r2SCAN run on ordered SrCaMgAs1.5P0.5 (Cm) finished: average electron effective mass = 0.35 m_0
vdW-DF-C09 run on ZrTiS4Br3Cl (P1) finished: average electron effective mass = 2.70 m_0
HSE06 run on Sr6SeTe5 (C2/m) (remark: doubtful) finished: average electron effective mass = 0.35 m_0
HSE06+D3(BJ) run on YBiO2I2 (P4mm) finished: average electron effective mass = 0.25 m_0
SOGGA run on ordered CdSe0.25S0.5Te0.25 (Cm) (remark: doubtful: the gap is so narrow that the bands may be inverted) finished: average electron effective mass = 0.06 m_0
r²SCAN+rVV10 run on OsTlCl6 (osmium thallium chloride) (R-3m) (remark: doubtful) finished: average electron effective mass = 3.53 m_0
PBEsol+D3(BJ) run on ordered CsLiMg0.5Zn0.5S2 (C222) finished: average electron effective mass = 0.38 m_0
rVV10 run on ZrHf2S2Se4 (C2) (remark: doubtful) finished: average electron effective mass = 0.55 m_0
PBEsol run on Rb3AuI4 (rubidium gold iodide) (Cmmm) finished: average electron effective mass = 0.41 m_0
PBEsol run on NaSrAs (sodium strontium arsenide) (F-43m) finished: average electron effective mass = 0.17 m_0
N12 run on Ir4Sb3AsSe4 (R3) finished: average electron effective mass = 0.34 m_0
LDA run on Li2TiI6 (lithium titanium iodide) (R-3) (remark: doubtful) finished: average electron effective mass = 1.36 m_0
AK13 run on ordered Rb2PtSTe0.5Se0.5 (Cm) (remark: doubtful) finished: average electron effective mass = 1.04 m_0
r²SCAN+rVV10 run on YInBr6 (yttrium indium bromide) (C2) finished: average electron effective mass = 0.72 m_0
r²SCAN+SOC run on LiCu2VS3Se (Cm) (remark: doubtful) finished: average electron effective mass = 2.92 m_0
r²SCAN+D3(BJ)+SOC run on TaNb2S6H3 (Cm) (remark: doubtful) finished: average electron effective mass = 0.78 m_0